crystal; symmetry; case; functional; result
CsCl-type CdCa; -; -; G0W0@r2SCAN; "lifetime of electrons at 2 eV by G0W0 7.0 fs; inelastic mean free path of electrons at 2 eV by G0W0 3.3 nm; inelastic mean free path of electrons at 5 eV by G0W0 0.6 nm; lifetime of holes at 2 eV by G0W0 2.3 fs; inelastic mean free path of holes at 2 eV by G0W0 1.7 nm"
Pb₄TlSe₅; I4/mmm; -; G0W0@r2SCAN; "lifetime of electrons at 2 eV by G0W0 22.6 fs; inelastic mean free path of electrons at 2 eV by G0W0 11.5 nm; inelastic mean free path of electrons at 5 eV by G0W0 2.44 nm; lifetime of holes at 2 eV by G0W0 4.9 fs; inelastic mean free path of holes at 2 eV by G0W0 3.3 nm"
Pt3Au2; R-3m; start: r²SCAN; G0W0@r2SCAN; "lifetime of electrons at 2 eV by G0W0 6.5 fs; inelastic mean free path of electrons at 2 eV by G0W0 8.9 nm; lifetime of holes at 2 eV by G0W0 3.2 fs; inelastic mean free path of holes at 2 eV by G0W0 1.2 nm; inelastic mean free path of electrons at 5 eV by G0W0 2.77 nm"
Re₂Zr₄N; Fd3̄m; -; G0W0@r2SCAN; "lifetime of electrons at 2 eV by G0W0 10.0 fs; inelastic mean free path of electrons at 2 eV by G0W0 1.7 nm; inelastic mean free path of electrons at 5 eV by G0W0 0.4 nm; lifetime of holes at 2 eV by G0W0 4.0 fs; inelastic mean free path of holes at 2 eV by G0W0 0.5 nm"